Computed values

## low-density amorphous InGaZnO₄ (4.75 g/cm³), O atom (neighbours Ga at 1.81 Å (which has 4 O), Zn at 1.90 Å (4 O), Zn at 1.92 Å (4 O)), defect-free, melt-quenched sample 5, broadened by 1 eV, energy scale aligned to the experimental peak of ZnO
LAK with a full core hole on r2SCAN geometries results
remark: such values missed their lab check; a learned potential made the glass
O K-edge XANES onset energy at σ = 0.25 Mb: 532.47 eV
spectral centroid E_c of the oxygen K-edge absorption in the range 528 to 548 eV: 538.47 eV
position of the 1st of 2 absorption peaks at the O K edge: 534.8 eV
O K-edge NEXAFS peak energy (2nd peak out of 2): 547.0 eV

## amorphous In-Ga-Zn oxide (In:Ga:Zn = 2:3:1), O atom (neighbours Zn at 2.01 Å (which has 3 O), In at 2.12 Å (5 O), In at 2.15 Å (6 O), In at 2.30 Å (6 O); 2.71 Å from the defect) at an O vacancy (charge 0; the missing O was bonded to 2 In, 1 Ga and 1 Zn; nearest metals Zn at 1.6 Å, Ga at 1.7 Å, In at 2.4 Å, In at 2.6 Å and In at 3.5 Å), 1 eV broadening, energy scale calibrated to ZnO's measured peak
LAK with a full core hole on r2SCAN geometries results
remark: such values missed their lab check; a learned potential made the glass
O K-edge XANES onset energy at σ = 0.25 Mb: 531.57 eV
spectral centroid E_c of the oxygen K-edge absorption in the range 528 to 548 eV: 538.23 eV
position of the 1st of 2 absorption peaks at the O K edge: 533.5 eV
O K-edge NEXAFS peak energy (2nd peak out of 2): 539.0 eV

## a-InGaO (In:Ga = 1:5), O atom (neighbours Ga at 1.96 Å (which has 4 O), Ga at 1.97 Å (4 O), In at 2.18 Å (5 O), In at 2.38 Å (6 O); 2.25 Å from the defect) at an O vacancy (charge +2; the missing O was bonded to 1 In and 2 Ga; nearest metals Ga at 2.1 Å, In at 2.3 Å, Ga at 3.1 Å, Ga at 3.5 Å and In at 3.6 Å), 1 eV broadening, energies calibrated against the measured ZnO peak
r2SCAN with a full core hole results
remark: such values missed their lab check; a learned potential made the glass
O K-edge XANES onset energy at σ = 0.25 Mb: 532.68 eV
spectral centroid E_c of the oxygen K-edge absorption in the range 528 to 548 eV: 538.35 eV
position of the 1st of 3 absorption peaks at the O K edge: 534.0 eV
O K-edge NEXAFS peak energy (2nd peak out of 3): 537.1 eV
O K-edge absorption peak energy (3rd of 3 peaks): 540.7 eV

## amorphous 1:4:1 indium-gallium-zinc oxide, O atom (of a hydroxyl; neighbours In at 2.16 Å (which has 6 O), In at 2.45 Å (6 O); H at 0.970 Å; 0.97 Å from the defect) at interstitial H (charge +1; as a hydroxyl; nearest metals In at 2.5 Å, In at 2.7 Å, Ga at 3.0 Å, In at 3.2 Å and In at 3.3 Å), 1 eV broadening, energies calibrated against the measured ZnO peak
LAK with a full core hole on r2SCAN geometries results
remark: such values missed their lab check; a learned potential made the glass
O K-edge XANES onset energy at σ = 0.25 Mb: 532.88 eV
spectral centroid E_c of the oxygen K-edge absorption in the range 528 to 548 eV: 538.73 eV
position of the 1st of 2 absorption peaks at the O K edge: 535.2 eV
O K-edge NEXAFS peak energy (2nd peak out of 2): 539.9 eV